compound & space group & system & method & DOS near E$_F$ (about ±0.4 eV) [states/eV per atom] \\
\hline
RuNiGe$_4$ & R$\bar{3}$m, rhombohedral & neutral antisite germanium on the nickel sublattice, supercell of 24 atoms & DFT (PBEsol) & 0.455 \\
R8 Ge & R-3 & As substituting for Ge (site 2 of 2), 1 in 32 & vdW-DF-C09 & 0.185 \\